Simulation summary

According to r2SCAN+rVV10, FrLa2CuS4 (space group Cmcm) has a ΔHf of -1.94 eV/atom.